First-principles data

According to RPBE//rev-vdW-DF2, alpha-dicobalt silicide (remark: not checked against measurements; a lower electronic state may exist) has a harmonic-level free energy change on formation from the elements at 200 °C of -0.392 eV atom⁻¹, a harmonic-level free energy change on formation from the elements at 300 °C of -0.391 eV atom⁻¹ and a harmonic-level free energy change on formation from the elements at 400 °C of -0.390 eV atom⁻¹.
At the optB88-vdW//rev-vdW-DF2 level, BiI3-type vanadium tribromide (remark: not checked against measurements; open d shells are described poorly without a U) shows a harmonic-phonon reaction free energy for formation from solid V and Br2 gas (200 °C, 1 bar) of -0.913 eV atom⁻¹, a harmonic-phonon reaction free energy for formation from solid V and Br2 gas (300 °C, 1 bar) of -0.854 eV atom⁻¹ and a harmonic-phonon reaction free energy for formation from solid V and Br2 gas (400 °C, 1 bar) of -0.796 eV atom⁻¹.
According to rev-vdW-DF2, Ni5P4 (pentanickel tetraphosphide) (P63mc, hexagonal) (remark: not checked against measurements) has a ΔG_f(200 °C) in the harmonic approximation, relative to solid Ni and black P of -0.484 eV atom⁻¹, a ΔG_f(300 °C) in the harmonic approximation, relative to solid Ni and black P of -0.483 eV atom⁻¹ and a ΔG_f(400 °C) in the harmonic approximation, relative to solid Ni and black P of -0.481 eV atom⁻¹.
According to RPBE//rev-vdW-DF2, ScCl (scandium(I) chloride) (R-3m, rhombohedral) (remark: not checked against measurements; open d shells are described poorly without a U) has a harmonic-phonon reaction free energy for formation from solid Sc and Cl2 gas (200 °C, 1 bar) of -1.165 eV atom⁻¹, a harmonic-phonon reaction free energy for formation from solid Sc and Cl2 gas (300 °C, 1 bar) of -1.126 eV atom⁻¹ and a harmonic-phonon reaction free energy for formation from solid Sc and Cl2 gas (400 °C, 1 bar) of -1.088 eV atom⁻¹.
According to rev-vdW-DF2, L12 Zn3Nb (remark: not checked against measurements) has a harmonic-level free energy change on formation from the elements at 200 °C of -0.125 eV atom⁻¹, a harmonic-level free energy change on formation from the elements at 300 °C of -0.117 eV atom⁻¹ and a harmonic-level free energy change on formation from the elements at 400 °C of -0.108 eV atom⁻¹.
According to RPBE//rev-vdW-DF2, ZnBr2 (I41/acd) (remark: not checked against measurements) has a harmonic-phonon reaction free energy for formation from solid Zn and Br2 gas (200 °C, 1 bar) of -0.645 eV atom⁻¹, a harmonic-phonon reaction free energy for formation from solid Zn and Br2 gas (300 °C, 1 bar) of -0.594 eV atom⁻¹ and a harmonic-phonon reaction free energy for formation from solid Zn and Br2 gas (400 °C, 1 bar) of -0.544 eV atom⁻¹.
According to rev-vdW-DF2, Al4Zr5 (P63/mcm, hexagonal) (remark: not checked against measurements) has a harmonic-level free energy change on formation from the elements at 200 °C of -0.408 eV atom⁻¹, a harmonic-level free energy change on formation from the elements at 300 °C of -0.404 eV atom⁻¹ and a harmonic-level free energy change on formation from the elements at 400 °C of -0.400 eV atom⁻¹.
According to r2SCAN+rVV10//rev-vdW-DF2, CuI (cuprous iodide) (P63mc, hexagonal) (remark: not checked against measurements) has a harmonic-phonon reaction free energy for formation from solid Cu and I2 gas (200 °C, 1 bar) of -0.223 eV atom⁻¹, a harmonic-phonon reaction free energy for formation from solid Cu and I2 gas (300 °C, 1 bar) of -0.192 eV atom⁻¹ and a harmonic-phonon reaction free energy for formation from solid Cu and I2 gas (400 °C, 1 bar) of -0.162 eV atom⁻¹.
At the RPBE//rev-vdW-DF2 level, Rh2B (Pnma) (remark: not checked against measurements) shows a harmonic-level free energy change on formation from the elements at 200 °C of -0.248 eV atom⁻¹, a harmonic-level free energy change on formation from the elements at 300 °C of -0.253 eV atom⁻¹ and a harmonic-level free energy change on formation from the elements at 400 °C of -0.259 eV atom⁻¹.
At the RPBE//rev-vdW-DF2 level, orthorhombic iridium monosilicide (remark: not checked against measurements; has imaginary modes) shows a harmonic-level free energy change on formation from the elements at 200 °C of -0.676 eV atom⁻¹, a harmonic-level free energy change on formation from the elements at 300 °C of -0.678 eV atom⁻¹ and a harmonic-level free energy change on formation from the elements at 400 °C of -0.680 eV atom⁻¹.
At the rev-vdW-DF2 level, corundum vanadium trioxide (remark: not checked against measurements; open d shells are described poorly without a U) shows a harmonic-phonon reaction free energy for formation from solid V and O2 gas (200 °C, 1 bar) of -2.144 eV atom⁻¹, a harmonic-phonon reaction free energy for formation from solid V and O2 gas (300 °C, 1 bar) of -2.084 eV atom⁻¹ and a harmonic-phonon reaction free energy for formation from solid V and O2 gas (400 °C, 1 bar) of -2.026 eV atom⁻¹.
At the r2SCAN+rVV10//rev-vdW-DF2 level, gamma-zirconium monohydride (P42/mmc, tetragonal) (remark: not checked against measurements) shows a harmonic-phonon reaction free energy for formation from solid Zr and H2 gas (200 °C, 1 bar) of -0.316 eV atom⁻¹, a harmonic-phonon reaction free energy for formation from solid Zr and H2 gas (300 °C, 1 bar) of -0.279 eV atom⁻¹ and a harmonic-phonon reaction free energy for formation from solid Zr and H2 gas (400 °C, 1 bar) of -0.241 eV atom⁻¹.
At the optB88-vdW//rev-vdW-DF2 level, W5Si3-type pentavanadium trisilicide (remark: not checked against measurements) shows a harmonic-level free energy change on formation from the elements at 200 °C of -0.467 eV atom⁻¹, a harmonic-level free energy change on formation from the elements at 300 °C of -0.461 eV atom⁻¹ and a harmonic-level free energy change on formation from the elements at 400 °C of -0.455 eV atom⁻¹.
According to RPBE//rev-vdW-DF2, zinc-blende copper monobromide (remark: not checked against measurements) has a harmonic-phonon reaction free energy for formation from solid Cu and Br2 gas (200 °C, 1 bar) of -0.076 eV atom⁻¹, a harmonic-phonon reaction free energy for formation from solid Cu and Br2 gas (300 °C, 1 bar) of -0.046 eV atom⁻¹ and a harmonic-phonon reaction free energy for formation from solid Cu and Br2 gas (400 °C, 1 bar) of -0.017 eV atom⁻¹.
At the r2SCAN+rVV10//rev-vdW-DF2 level, L12 Al3Sc (Pm-3m) (remark: not checked against measurements; counts from a magnetic state of an element, which rev-vdW-DF2 finds nonmagnetic) shows a harmonic-level free energy change on formation from the elements at 200 °C of -0.467 eV atom⁻¹, a harmonic-level free energy change on formation from the elements at 300 °C of -0.461 eV atom⁻¹ and a harmonic-level free energy change on formation from the elements at 400 °C of -0.455 eV atom⁻¹.
According to rev-vdW-DF2, Ta3O8 (Pmma) (remark: not checked against measurements; open d shells are described poorly without a U) has a harmonic-phonon reaction free energy for formation from solid Ta and O2 gas (200 °C, 1 bar) of -2.458 eV atom⁻¹, a harmonic-phonon reaction free energy for formation from solid Ta and O2 gas (300 °C, 1 bar) of -2.395 eV atom⁻¹ and a harmonic-phonon reaction free energy for formation from solid Ta and O2 gas (400 °C, 1 bar) of -2.332 eV atom⁻¹.